Simulation summary

r²SCAN predicts that the (110) surface plane of chalcopyrite copper gallium ditelluride (No. 122) (6.5 Å thick) (remark: doubtful: it includes the strain energy of another functional's geometry) has a surface energy per unit area of 0.36 J m-2.